DFT results

compound  symmetry  functional  remark  net magnetic moment μ [μB per atom]
Ca2GaPN4  I-4  DFT-r2SCAN  -  0.00
Na3Mg2NbO6  Fddd  DFT-r2SCAN  -  0.00
TlMg₃Zn₈Te₁₂  #1  HSEsol  -  0.00
Sm₂Te₃  #62  DFT-r2SCAN  4f moments left out  0.00
Ag₃BiCu₃O₈  #166  DFT-r2SCAN  -  0.06
Tl3TaO4  P63  DFT-r2SCAN  -  0.00
Ba₂Sr₂GeTe₂  #43  r²SCANh  -  0.00
Na₂NbIO₇  #74  DFT-r2SCAN  -  0.00
La₂TbAu₂As₄  #12  DFT (LDA)  4f moments left out  0.00
BaReO₄  #63  DFT-r2SCAN  -  0.00
LaY₂Ge₂Te  #59  DFT-r2SCAN  -  0.00
NiO  P63/mmc  r²SCAN+U  -  0.00
Ge₄Se₉  #29  HSE06+D3  -  0.00
Mg₂TeSe  #122  r²SCAN+rVV10  -  0.00
Sr₃Y₈AgF₃₂  #8  r²SCAN0  the magnetic order is undecided  0.02
YMnFeO₄  #14  DFT-HSE06  -  0.00
Hf2Zr6B5AsN4  P63/mmc  DFT-r2SCAN  -  0.00
CoTe3  Im-3  DFT-r2SCAN  -  0.38
Sc₅Hf₂Ta₃Os₁₀  #139  DFT-r2SCAN  -  0.00
Nb₄W₉Se₂₆  #190  r²SCAN+rVV10  -  0.00
PbCu₁₂Zn₆Ge₅S₂₄  #1  r²SCANh  -  0.00
Ta₃Au  #166  DFT-r2SCAN  -  0.00
Ir₁₉Al₁₆Si₂₆  #5  DFT-r2SCAN  -  0.00
Na2Si2O5  Pbam  DFT-r2SCAN  -  0.00
TiCuH  P4/nmm  r²SCAN+rVV10  -  0.00
PbTiO4  P2/c  r²SCAN+rVV10  -  0.00
Ni₃Cu  #139  DFT-r2SCAN  -  0.48
RhTi₂₃O₄₈  #8  r²SCAN+U  the magnetic order is undecided  0.01
Ca₃Sc₄O₉  #38  DFT-r2SCAN  -  0.00
YSiTe3  P-31m  HSE06+D3  -  0.00
ZnTeO₄  #13  DFT-r2SCAN  -  0.00
W3PoTe12O48  P1  r²SCANh  -  0.00